DFT results

Formula  Symmetry  Case  Method  Formation energy [eV/atom]  expt.
SnSiGe5C  Cm  -  PET-OMAD-S (machine-learned potential)  0.28  -
NbW3  P4/mmm, #123  -  MACE-MPA-0 (machine-learned potential)  -0.06  -
fluorite-type SrF2  -  initially fluorite-type  RPA@r2SCAN  -4.19  formation enthalpy = -1216.3 kJ/mol (298 K)
TiAg2  P6/mmm, #191  -  PET-OMAD-S (machine-learned potential)  0.03  -
ordered Mg0.75Zn1.25Ge  P-43m, #215  -  HSE06 hybrid DFT  -0.09  -
BiTaSe4  I41/a  -  r2SCAN meta-GGA  -0.44  -
BeZnSe2  P-4m2  -  DFT-LDA  -0.72  -
Sr3Ga2O6  I4/mmm, #139  -  DFT (PBEsol)  -2.49  -